Within r2SCAN meta-GGA, the (010) surface of LaSbO4 (Pbcn) (6.5 Å film) is found to have an electron affinity of 2.11 eV.

The (11-20) facet of rhombohedral N2SiZn (R3m, no. 160) (7.6-Å-thick slab) was studied in DFT-LDA, where its electron affinity equals 4.36 eV.

A sheet of LaI3 (R-3) (2 layers) was studied in PBE+D3(BJ), where its electron affinity equals 3.67 eV.

Within HSE06 hybrid DFT, a sheet of TaIrTe4 is found to have an electron affinity of 4.46 eV.